Calculated properties

We ran PET-MAD-S 1.6 (machine-learned potential) on Ru2Al3 (space group I4/mmm) (+3.38% shear strain between [100] and [001]) and found that its lowest optical phonon at the zone centre (negative if imaginary) is 145.7 cm⁻¹.
We ran PBEsol on Y2HfIn2 (space group Immm) and found that its lowest optical phonon at the zone centre (negative if imaginary) is 40.64 cm⁻¹, its electron-phonon coupling constant λ is 0.429 and its electrons' mean free path at 300 K is 3.056 nm.